rock-salt aluminum nitride (uniaxial strain ∥ [111]: +2%) was studied in DFT (PBEsol), where its strain-induced change in total energy equals 6.414 meV per atom and its σ_uniaxial (tensile > 0) equals 12.99 GPa.
Within HSE06@PBE, Mo3WS8 [P-6m2, No. 187] (under biaxial strain of -2.4% in the (0001) plane, other dimensions fixed) is found to have a calculated minimum vertical band gap of 2.397 eV.